Ti4TaC4 [I4/m] was studied in r2SCAN+rVV10, from the optical spectrum, where its plasma energy of the free electrons equals 3.74 eV.
Within r2SCAN, from the optical spectrum, Cr1 Se5 Sr3 [P6_3/mcm, hexagonal] is found to have a plasma energy of the free electrons of 2.80 eV.
Ga1 Li1 Zn3 [Cmcm, orthorhombic] was studied in r2SCAN, from the optical spectrum, where its plasma energy of the free electrons equals 6.41 eV.
Within r2SCAN, from the optical spectrum, N1 Ta1 Zr1 [P4/nmm, tetragonal] is found to have a plasma energy of the free electrons of 5.26 eV.
Within r2SCAN+rVV10, from the optical spectrum, Bi6 O12 Ta1 [R-3, rhombohedral] is found to have a plasma energy of the free electrons of 1.50 eV.
Within r2SCAN, from the optical spectrum, Ca2 Pr1 Rh1 [Cmcm, orthorhombic] is found to have a plasma energy of the free electrons of 1.93 eV.
Nb3 O10 Sr4 [I4/mmm, tetragonal] was studied in r2SCAN, from the optical spectrum, where its plasma energy of the free electrons equals 3.62 eV.
Within PBEsol, from the optical spectrum, In3Se4 [R-3m] (wavelength: 633, thickness: 10) is found to have a plasma energy of the free electrons of 3.41 eV.
Within PBEsol, from the optical spectrum, Li2Ti3O6 [Fddd] (wavelength: 633, thickness: 10) is found to have a plasma energy of the free electrons of 3.31 eV.
Within r2SCAN, from the optical spectrum, C14 Nb2Co3Si is found to have a plasma energy of the free electrons of 3.03 eV.
N4 Ti2 Y3 [P-3m1, trigonal] was studied in r2SCAN, from the optical spectrum, where its plasma energy of the free electrons equals 2.72 eV.
Within r2SCAN, from the optical spectrum, Ca2 Ga1 Rh3 [R-3m, rhombohedral] is found to have a plasma energy of the free electrons of 3.93 eV.
Ge2 Rh1 Y1 [Immm, orthorhombic] was studied in r2SCAN, from the optical spectrum, where its plasma energy of the free electrons equals 3.26 eV.
C49 HfGe2 was studied in r2SCAN+rVV10, from the optical spectrum, where its plasma energy of the free electrons equals 3.89 eV.
Co6 Fe1 Mn1 [Amm2, orthorhombic] was studied in r2SCAN, from the optical spectrum, where its plasma energy of the free electrons equals 6.65 eV.
Within r2SCAN, from the optical spectrum, B2 Ni1 Ta2 [P4/mbm, tetragonal] is found to have a plasma energy of the free electrons of 3.73 eV.
Within r2SCAN+U, from the optical spectrum, Ruddlesden–Popper Sr4V3O10 (wavelength: 633, thickness: 10) is found to have a plasma energy of the free electrons of 1.58 eV.
Within r2SCAN+rVV10, from the optical spectrum, Pt4 Si1 [P4/nmm, tetragonal] is found to have a plasma energy of the free electrons of 5.54 eV.
Within r2SCAN, from the optical spectrum, Ga9 Ni2 Tb3 [Immm, orthorhombic] is found to have a plasma energy of the free electrons of 3.95 eV.
Al1 Ni8 Si2 [R-3c, rhombohedral] was studied in r2SCAN, from the optical spectrum, where its plasma energy of the free electrons equals 2.29 eV.
Nb1 O1 Sc3 [Pm-3m, cubic] was studied in r2SCAN, from the optical spectrum, where its plasma energy of the free electrons equals 3.73 eV.
Al2 B2 Fe3 [Cmmm, orthorhombic] was studied in r2SCAN, from the optical spectrum, where its plasma energy of the free electrons equals 2.92 eV.
Within PBEsol, from the optical spectrum, Te1 Y2 [I4/mmm, tetragonal] (wavelength: 633, thickness: 10) is found to have a plasma energy of the free electrons of 3.30 eV.
Cd11 Na3 [Immm, orthorhombic] was studied in r2SCAN+rVV10, from the optical spectrum, where its plasma energy of the free electrons equals 5.27 eV.
NbZn2Ga [P4/mmm] was studied in r2SCAN+rVV10, from the optical spectrum, where its plasma energy of the free electrons equals 5.04 eV.
Y2In2Se [R-3m] was studied in r2SCAN, from the optical spectrum, where its plasma energy of the free electrons equals 4.23 eV.
Al1 Cu2 Sc1 [Fm-3m, cubic] was studied in r2SCAN, from the optical spectrum, where its plasma energy of the free electrons equals 5.14 eV.
Within r2SCAN, from the optical spectrum, Mn2 Rh1 Ti3 [P4/mmm, tetragonal] is found to have a plasma energy of the free electrons of 3.93 eV.
Ba3 O12 Ta4 [Im-3m, cubic] was studied in r2SCAN, from the optical spectrum, where its plasma energy of the free electrons equals 3.70 eV.
Hf1 Pd6 Sc1 [P4/mmm, tetragonal] was studied in r2SCAN, from the optical spectrum, where its plasma energy of the free electrons equals 4.01 eV.
Bi1 In1 Pb1 [Pnma, orthorhombic] was studied in r2SCAN+rVV10, from the optical spectrum, where its plasma energy of the free electrons equals 5.70 eV.
InTa3N4 [Pm-3m] (wavelength: 633, thickness: 10) was studied in PBEsol, from the optical spectrum, where its plasma energy of the free electrons equals 7.77 eV.